Simulation summary

gas-phase protolysis Ta((CH3)3CN)(N(CH3)2)3 + N2H4 → Ta((CH3)3CN)(N(CH3)2)2(NH2NH) + HN(CH3)2 by transition-state theory with Eckart tunneling on PBE0-D3(BJ)//ωB97X-D3(BJ) (remark: the same calculation in ωB97M-V missed its lab check on rates) -> base-10 logarithm of the limiting high-pressure rate constant k∞ in cm³ molecule⁻¹ s⁻¹ at 100 °C -16.3, base-10 logarithm of the limiting high-pressure rate constant k∞ in cm³ molecule⁻¹ s⁻¹ at 200 °C -16.1, base-10 logarithm of the limiting high-pressure rate constant k∞ in cm³ molecule⁻¹ s⁻¹ at 300 °C -15.9, base-10 logarithm of the limiting high-pressure rate constant k∞ in cm³ molecule⁻¹ s⁻¹ at 400 °C -15.8
oxygen vacancy near the interface between Al2O3 and Ga-terminated GaAs(001), 1.3 Å into the amorphous Al2O3 from interface 2, the lower cation-terminated (001) face of GaAs against Al2O3, at a site bonded to 2 Al + 1 Ga by HISS (remark: one site in one model; the same calculation in HSE06 missed its lab check) -> Et − Ev (+1/0), GaAs 1.03 eV
anatase TiO2(001), initially without adsorbates, modified by swapping 3.1 O per square nanometre for 2 Br apiece, lateral cell area of 1.28 nm² by r²SCAN+rVV10 (remark: a rebuilt layer, which a real surface needn't reach; the starting surface has a lower form) -> avg. Bader partial charge prior to modification, surface Ti binding 1 added Br 2.31 e, post-modification mean Bader charge of surface Ti bound to 1 added Br 2.26 e, average backbond length to O before the modification for surface Ti bound to 1 of the added Br (intact backbonds only) 1.925 Å, dbb(Ti–O), mean over intact back bonds, after modification, surface Ti bonded to 1 added Br 1.914 Å
Ir(CH2CHCH2)3(ads) on O-precovered Ir(111) with an O areal density of 7.4 × 10^14 cm⁻², simulation cell of 1.61 nm² in the surface plane by RPBE//rev-vdW-DF2 (remark: the same calculation in rev-vdW-DF2 missed its lab check on clean surfaces) -> ΔE_ads (negative for stable adsorption) 0.27 eV
AlH(CH3)2 adsorbed on the Al/Rh-terminated (110) surface of RhAl precovered with Al at 15.8 nm⁻², simulation cell of 1.01 nm² in the surface plane by rev-vdW-DF2 (remark: this method missed its lab check on clean surfaces) -> ΔE_ads (negative for stable adsorption) -1.49 eV
reaction Ti(CH3)2(Cp)* → Ti(CH3)2* + (Cp)* on Si/Ti-terminated C54-TiSi2(131) (axes a < b < c) by harmonic transition-state theory on RPBE//rev-vdW-DF2 (remark: a much lower path may exist; DFT didn't follow the whole path) -> lg(k_fwd/s⁻¹) at 200 °C -2.9, lg(k_fwd/s⁻¹) at 300 °C 0.0, lg(k_fwd/s⁻¹) at 400 °C 2.0, 300 °C reverse rate constant per site at unit coverages, log10(k/s⁻¹) -5.9
SiMe3(NMe2) adsorbed on Si(100)-(2×1), with one Br on each dimer atom, adsorbed as the whole molecule, 0.85 per square nanometre by rev-vdW-DF2//r²SCAN+rVV10 (remark: not checked against measurements) -> binding energy to the surface (negative if bound) -0.51 eV
HfF4(100), ligand transfer F* + SiHCl(CH3)2 → H* + SiFCl(CH3)2, which hands H to a top Hf atom (originally bonded to 6 F), 1.52 nm² cell by r²SCAN+rVV10 -> r(H-Hf) at the TS, bond formed 1.91 Å, r(Si-F) at the TS, bond formed 1.87 Å, r(Si-H) at the TS, bond broken 1.89 Å, r(F-Hf) at the TS, bond broken 2.05 Å, lower-bound estimate of the imaginary harmonic frequency at the transition state 102 cm^-1
a parallel bilayer of CdI2-type ZnCl2 on GaS in AbbA CaB stacking, sites lettered from the bottom, anions in capitals, strained to a common lattice by optB86b-vdW (remark: not checked against measurements) -> calculated E_gap 2.51 eV
amorphous In-Zn-O with In:Zn = 2:1, In atom (with a share of the trapped electrons; neighbours O at 2.18, 2.19, 2.24 and 2.33 Å; nearest metal In at 3.14 Å; 2.86 Å from the defect) at interstitial H (charge -1; as a hydroxyl; nearest metals Zn at 2.3 Å, In at 2.5 Å, In at 2.7 Å, In at 2.8 Å and In at 2.9 Å) by LAK ΔSCF on r²SCAN geometries (remark: not checked against measurements; a learned potential made the glass; it may ionize in a larger cell; metals trap two of the electrons, and in HSE06 such forms are almost never as stable as charge +1; without the cell's charged background, about 0.2 eV higher per unit of positive charge) -> In 3d XPS binding energy shift vs. the mean over In atoms in the defect-free film -0.13 eV
initially clean GaAs(110) after adsorption of 1.5 F atoms per nm², lateral cell area of 1.35 nm² by HSE06//r²SCAN+rVV10 (remark: a rebuilt layer, which a real surface needn't reach; r2SCAN+rVV10 missed its lab check on level shifts) -> vacuum-level shift ΔE_vac from the unmodified surface, with the slab-interior potential as reference 0.29 eV
gas-phase ligand-exchange reaction WHCl5 + AlH3 → WH2Cl4 + AlH2Cl by ωB97M-V//ωB97X-D3(BJ) (remark: not checked against measurements) -> H(products) − H(reactants) at 298 K -137.0 kJ mol⁻¹, ΔG of reaction at 100 °C and 1 bar -142.4 kJ mol⁻¹, ΔG of reaction at 200 °C and 1 bar -143.9 kJ mol⁻¹, ΔG of reaction at 300 °C and 1 bar -145.3 kJ mol⁻¹, ΔG of reaction at 400 °C and 1 bar -146.7 kJ mol⁻¹
cubic SiC (F-43m), Sc_Si at the C core of the 30° Shockley partial dislocation, Burgers vector 1/6⟨112⟩, line along ⟨110⟩, glide plane (111), core structure: glide set, with its core atoms paired along the line, one defect per 12.3 Å of line by HSE06 on r²SCAN geometries (remark: not checked against measurements) -> lowest-formation-energy charge state in the dislocation core, EF at midgap -1 e, lowest-formation-energy charge state in the bulk crystal, EF at midgap -1 e, 0/-1 charge-state transition energy at the dislocation core, referenced to the bulk valence band edge 1.10 eV, 0/-1 charge-state transition energy in the bulk crystal, away from the dislocation, referenced to the bulk valence band edge 0.57 eV
reaction Cu(hfac)(cod)* + H* → Cu(cod)* + Hhfac* on Al/Cu-terminated η2-CuAl(001) (axes b < c < a), Hhfac: hexafluoroacetylacetone (enol), cod: 1,5-cyclooctadiene, hfac: hexafluoroacetylacetonate by harmonic transition-state theory on optB88-vdW//rev-vdW-DF2 (remark: the same calculation in rev-vdW-DF2 missed its lab check on barriers; an adsorbed state has a lower form, perhaps behind a barrier; a lower path, on which other bonds change too, may exist; the path's real top is probably higher; probably too high; only an estimate, as no saddle converged) -> log10 of the forward rate constant in s⁻¹ at 200 °C, per site at unit coverages -1.9, log10 of the forward rate constant in s⁻¹ at 300 °C, per site at unit coverages 1.0, log10 of the forward rate constant in s⁻¹ at 400 °C, per site at unit coverages 3.0
bare InP(110), O atom (bonded to 2 H, and to In of the surface) of intact adsorbed H2O, coverage 0.68 per nm² by PBEsol ΔSCF on r²SCAN+rVV10 geometries (remark: its lab check passed, but had no case like this) -> BE(O 1s) relative to E_vac of the surface prior to adsorption (single-line experimental calibration) 538.13 eV
near-interface H interstitial in the o-HfO2(100)/a-SiO2 stack, 4.0 Å into the orthorhombic HfO2 from interface 2, bonded to 1 O at charge +1, bonded to 3 Hf at charge -2, Fermi level at the VBM of orthorhombic HfO2, against H2 molecules by hybrid DFT (HSE06) (remark: one site in one model; its depth differs with its charge; not checked against measurements) -> defect formation energy in charge state -2 11.02 eV